Computed values

- Li2TaNbO6 in R3, no. 146: DFT (PBE) formation energy -2.6 eV/atom
- Hf3ZrO8 in Pmm2, no. 25: SevenNet-0 (machine-learned potential) formation energy -3.5 eV/atom
- bismuth iodide in P-31m, no. 162: PBE+D3(BJ) formation energy -0.8 eV/atom [observed: BiI3 (R-3): formation enthalpy -151 kJ/mol (298 K)]
- PbNbO3 in Pm-3m, no. 221: DFT (PBEsol) formation energy -2.1 eV/atom
- AgAu2Sn in F-43m, no. 216: DFT (PBE) formation energy 0.0 eV/atom
- NbSbI in R3m, no. 160: PBE+D3(BJ) formation energy -0.1 eV/atom
- Pt4SiSn3 in Pm, no. 6: TPSS (remark: doubtful: it includes the strain energy of another functional's geometry) formation energy -0.5 eV/atom
- Si2CGe in Cm, no. 8: r2SCAN meta-GGA formation energy 0.3 eV/atom
- cubic perovskite lead metastannate, input space group Pmmm, No. 47: DFT (PBE) formation energy -1.2 eV/atom
- In2AlPSb2 in P3m1: PBEsol+D3(BJ) formation energy 0.0 eV/atom
- TiV2NbO8 in C2/m: BLYP (remark: doubtful: it includes the strain energy of another functional's geometry) formation energy -2.9 eV/atom
- PbSi2Ge3 in I-4m2, no. 119: MACE-MPA-0 (machine-learned potential) formation energy 0.2 eV/atom
- Cr2MoO9 in P4/mmm: DFT (PBE) formation energy -1.4 eV/atom
- wurtzite cadmium sulphide in P6_3mc, no. 186: DFT (PBE) formation energy -0.6 eV/atom [observed: formation enthalpy -162 kJ/mol (α (hexagonal), 298 K)]
- FeIn2 in Fmmm, no. 69: MACE-MPA-0 (machine-learned potential) formation energy 0.1 eV/atom
- NbTaCSi in R3m: DFT (PBE) formation energy -0.4 eV/atom